cubic Sc4S3 in Pm-3m was studied in DFT (r2SCAN), where its energy of formation equals -1.8 eV per atom. trigonal potassium tellurite (K2TeO3) in P-3 was studied in r2SCANh, where its energy of formation equals -1.6 eV per atom. Within r2SCAN+rVV10, SiS in Cmc21 is found to have an energy of formation of -0.5 eV per atom. trigonal Zr3MnOs2 in P-3m1 was studied in DFT (r2SCAN), where its energy of formation equals -0.4 eV per atom. Within r2SCAN+rVV10, rhombohedral Tm4S3 in R-3m is found to have an energy of formation of -1.9 eV per atom. Within DFT (r2SCAN), tetragonal InMo4O6 in P4/mbm is found to have an energy of formation of -1.7 eV per atom. Within r2SCAN+rVV10, stibnite (antimony sulfide) is found to have an energy of formation of -0.3 eV per atom. Experiment gives it a formation enthalpy of -0.3138 eV/atom (stibnite, 298.15 K). rocksaline MgMoN2 was studied in hybrid DFT (HSE06), where its energy of formation equals -0.9 eV per atom.